First-principles data

According to optB88-vdW, W substituting for Cr in CaCrNiAs2 (space group I-4m2) (1 in 5) has a near-Fermi-level density of states (DOS, window half-width ≈ 0.4 eV) of 0.584 states/eV per atom, a near-EF spin polarization of 22.81 %, a total magnetization of the cell of 9.398 Bohr magnetons and a largest atomic spin magnetic moment of 2.424 Bohr magnetons.